Calculated properties

## YAl2In3Te6 (C2/m)
mBEEF results
formation energy: -0.54 eV/atom